According to r2SCAN, CdF₂ in No. 136 has a density ρ of 5.46 g/cc, an energy above the lowest-energy combination of other phases of 47 meV atom⁻¹ and a cohesive energy (E_coh) of 3.39 eV/atom. Experiment gives CdF2 (Fm-3m) a density of 6.33 g/cm³ (298 K) and a cohesive energy of 229.8 kcal/mol, or 3.322 eV per atom.
At the r2SCAN level, MgSi5 in P21/m shows a density ρ of 2.29 g/cc, a cohesive energy (E_coh) of 4.17 eV/atom and a density of states at the Fermi level of 0.072 per eV per atom.
At the r2SCAN level, TaRh3Ge3 in Ia-3d shows a density ρ of 10.56 g/cc, an energy above the lowest-energy combination of other phases of 340 meV atom⁻¹, a cohesive energy (E_coh) of 5.37 eV/atom and a density of states at the Fermi level of 0.68 per eV per atom.
According to r²SCAN+rVV10, Sn2SiTe6 in P63/mcm has a density ρ of 5.50 g/cc, an energy above the lowest-energy combination of other phases of 137 meV atom⁻¹, a cohesive energy (E_coh) of 3.01 eV/atom and a density of states at the Fermi level of 0.51 per eV per atom.